Simulation summary

Task: estimate the r2SCAN+SOC result for a (100)-oriented surface of InGa2N2As (space group Imm2) (6.9 Å film) (remark: doubtful: it includes the strain energy of another functional's geometry).
Answer: γ_surf 0.67 J/m²

Q: What does EAM (force field) give for the (001) surface of AgCu (space group Cmmm) (6.9 Å film)?
A: The γ_surf is 1.22 J/m².

Task: estimate the hybrid DFT (HSE06) result for a (100)-oriented surface of Hf2Si (space group I4/mcm) (6.5 Å film).
Answer: electron work function 2.76 eV

Task: estimate the DFT (PBEsol) result for Zr4IrPt3Ga2Al2 (space group Imm2).
Answer: DOS near E_F (about ±0.4 eV) 0.584 states/eV per atom

Task: estimate the DFT (r2SCAN) result for Co_Zn in lithium niobate-type ZnGeO3 (1 in 8).
Answer: energy of substitution 1.03 eV

Task: estimate the r2SCAN+SOC result for a (111)-oriented surface of AuAg3In8 (space group Pm-3m) (11.4 Å film) (remark: doubtful).
Answer: electron work function 4.13 eV

Task: estimate the DFT (PBEsol) result for Ti3In (space group Fm-3m).
Answer: V/N 17.5 A^3/atom

Q: What does SCAN give for a neutral Ir vacancy (site 1 of 2) in VCrIr6 (space group P-6m2) (24-atom cell, from the pure elements) (remark: doubtful: it includes the strain energy of another functional's geometry)?
A: The ΔE_f is 3.18 eV.

Task: estimate the r2SCAN+D3(BJ) result for neutral Va_S (site 5 of 9) in Hf3Zr2S9Se (space group P3m1) (45-atom cell).
Answer: avg. 1NN radial relaxation around the defect (+ outward, − inward) 0.343 Å and maximum change in position of a host atom 0.358 Å

Q: What does hybrid DFT (HSE06) give for a (11-20)-oriented surface of Hg2Zn2S3Te (space group P3m1) (10.1 Å film)?
A: The theoretical band gap E_g is 1.44 eV.

Q: What does PET-OMat-S (machine-learned potential) give for Cl_Se in YScSe2 (space group R-3m) (1 in 14)?
A: The energy of substitution is 0.66 eV.

Q: What does MEAM (force field) give for Fe4Pd5 (space group I4/mmm) (remark: doubtful: the cell is unstable against strain in DFT)?
A: The G_VRH is 45.06 GPa, the polycrystalline Young's modulus (Hill) is 124.2 GPa, the elastic stiffness coefficient c11 is 228.4 GPa, the elastic stiffness coefficient c12 is 121.4 GPa, the elastic stiffness coefficient c13 is 156.6 GPa and the elastic stiffness coefficient c33 is 203.6 GPa.

Task: estimate the hybrid DFT (HSE06) result for neutral Va_Sr (site 2 of 3) in Sr3Mn2FeO9 (space group P3m1) (45-atom cell, from the pure elements) (remark: doubtful: it includes the strain energy of another functional's geometry).
Answer: ΔE_f 9.84 eV

Q: What does DFT (PBEsol) give for W_Nb in TaNbCN (space group R-3m) (1 in 8)?
A: The energy of substitution is 1.90 eV.

Task: estimate the hybrid DFT (HSE06) result for a (110)-oriented surface of VPd (space group Pnma) (7.9 Å film) (remark: doubtful: it includes the strain energy of another functional's geometry).
Answer: γ_surf 1.86 J/m²

Task: estimate the hybrid DFT (HSE06) result for the (100) surface of PtCu3 (space group I4/mmm) (3.7 Å film).
Answer: electron work function 4.81 eV

Task: estimate the DFT (PBEsol) result for Pd6Ag2B (space group Fm-3m).
Answer: DOS near E_F (about ±0.2 eV) 0.496 states/eV per atom

Task: estimate the hybrid DFT (HSE06) result for F_N (next to 3 Mo and 3 V) in TiVMo2N4 (space group P-6m2) (1 in 16).
Answer: DOS near E_F (about ±0.4 eV) 0.305 states/eV per atom

Task: estimate the hybrid DFT (HSE06) result for a (10-10)-oriented surface of CsKNa2Te2 (space group P-3m1) (4.6 Å film).
Answer: γ_surf 0.42 J/m²

Task: estimate the r2SCAN+SOC result for a (110)-oriented surface of Au4Ag3 (space group Immm) (11.7 Å film) (remark: doubtful: it includes the strain energy of another functional's geometry).
Answer: γ_surf 0.95 J/m²

Task: estimate the DFT (PBEsol) result for MgTi2Mo (space group P4/mmm).
Answer: V/N 17.2 A^3/atom

Task: estimate the DFT (PBEsol) result for Bi_Po in K5CoPoO2 (space group P4/mmm) (1 in 4).
Answer: M_tot per cell 9 μ_B and maximum site-projected spin moment 1.762 μ_B

Q: What does TPSS give for neutral Va_Ge in SiGe (space group P4122) (64-atom cell, Si-rich) (remark: doubtful: it includes the strain energy of another functional's geometry)?
A: The ΔE_f is 2.78 eV.

Q: What does DFT (r2SCAN) give for Mn2IrSi (space group F-43m) (remark: doubtful; without LO-TO splitting)?
A: The ω_max(Γ) is 275 cm^-1.

Task: estimate the DFT (r2SCAN) result for a neutral Pt vacancy (site 1 of 4) in Sc2Pt9Zn (space group P4/mmm) (24-atom cell, from the pure elements).
Answer: ΔE_f 1.70 eV

Task: estimate the mBEEF result for Ga substituting for Sn in Hf3Sn2S2Se8 (space group P-3m1) (1 in 6) (remark: doubtful: the moment doesn't fit the electron count, so bands are partly filled on this k-mesh).
Answer: M_tot per cell 0.746 μ_B and maximum site-projected spin moment 0.172 μ_B

Task: estimate the DFT (r2SCAN) result for Ac substituting for Ba in BaY2O4 (space group Cmcm) (1 in 4).
Answer: energy of substitution 0.03 eV

Q: What does DFT (r2SCAN) give for K8BC7 (space group C222) (close pair)?
A: The M_tot per cell is 2 μ_B, the maximum site-projected spin moment is 0.299 μ_B and the energy change ΔE on forming the pair from isolated defects is -0.869 eV.

Q: What does DFT (r2SCAN) give for InGaP2 (space group Cmmm)?
A: The V/N is 24.1 A^3/atom.

Task: estimate the DFT (r2SCAN) result for a (101)-oriented surface of ZrTaC2 (space group P4/nmm) (9.1 Å film).
Answer: electron work function 3.95 eV

Task: estimate the WC result for neutral Va_La (next to 8 La and 4 Y) in La6YAl (space group P4/mmm) (32-atom cell).
Answer: DOS near E_F (about ±0.4 eV) 1.435 states/eV per atom

Q: What does MACE-MPA-0 (machine-learned potential) give for Y6PdPtAg4 (space group I4/mmm)?
A: The ΔE_f is -0.59 eV atom⁻¹.